crystal	case	theory	computed paramagnetic-phase band gap from dynamical mean-field theory [eV]	DMFT quasiparticle mass enhancement m*/mb	coefficient of the T-linear electronic heat capacity per formula unit in DMFT [mJ/(mol K²)]	maximum single-axis long-lived local moment of the paramagnetic phase from DMFT [μ_B]	largest unscreened (instantaneous) local moment along one axis within DMFT [μ_B]
half-Heusler TiFeSb	double counting: fixed, kelvin: 600	PBEsol+DMFT at 600 K with a fixed double counting, paramagnetic	0.0	2.0	39.0	1.0	1.88